First-principles data

Compound  Case  Method  Remark  Formation energy at the most stable site in charge state +1 [eV]  Defect formation energy at the lowest-energy site (q = -1, only the hydride counted for q = -1) [eV]
interstitial H in amorphous In-Si-Zn oxide (In:Si:Zn = 3:1:2)  145-atom sample no. 6, Fermi level at the conduction band minimum, against ½H2  DD-PBE0  a learned potential made the glass; not checked against measurements  -0.47  0.04
a-In-Sn-Zn-O (In:Sn:Zn = 4:1:1) containing an H_i defect  150-atom supercell, sample 3, E$_F$ at the CBM, referenced to ½H$_2$  r2SCAN meta-GGA  a learned potential made the glass; not checked against measurements  -1.72  1.31